With r²SCAN-D4/SMD//B3LYP-D4, we obtain for the aqueous cleavage of the Si-N bond of SiH3-NHSiH3 (a cluster model of hydrogen-rich nitride or polysilazane) by water (3 further explicit waters, in pure water, associative path) (remark: this method missed its lab check; ωB97M-V's Si-N barriers are far below those from measured etch rates) an activation free energy at 25 °C (largest rise from the reactants or any earlier minimum) of 86.5 kJ/mol and a base-10 logarithm of the per-bond Eyring rate (s⁻¹) in neat water at 25 °C of -2.4.
Calculations on the aqueous cleavage of the Ta-O bond of TaO(OH)2-OTaO(OH)2 (a cluster model of Ta2O5) by HO2⁻ (keeping its O-O bond) (3 further explicit waters, etchant at 1 mol/L, an alternative to the lowest path found, a path on which the metal first binds the new group) with PBE0-D3(BJ)/SMD//B3LYP-D4 (remark: this method missed its lab check; rough, as a constrained structure stands in for a saddle; the metal has fewer neighbors than in many solids, so may react far more easily than its film; the metal may hold too few waters; ωB97M-V's barriers on metals are below measured ones; forms with a further bridge, which can be much lower, were left out) yield an activation free energy at 25 °C (largest rise from the reactants or any earlier minimum) of 64.4 kJ/mol.